DFT results

formula & system & method & remark & core-level Zn 2p binding-energy shift (relative to its element's mean in the defect-free film) [eV] \\
\hline
amorphous Ga-Zn mixed oxide with a molar Ga-to-Zn ratio of 1:1 & Zn atom (neighbours O at 1.89, 2.02, 2.06 and 2.15 Å; nearest metal Ga at 2.80 Å; 2.44 Å from the defect) at interstitial H (charge +1; as a hydroxyl; nearest metals Zn at 2.4 Å, Zn at 2.5 Å, Zn at 2.5 Å, Ga at 3.0 Å and Zn at 3.0 Å) & LAK ΔSCF on r2SCAN geometries & not checked against measurements; a learned potential made the glass; without the cell's charged background, about 0.2 eV higher per unit of positive charge & 0.59 \\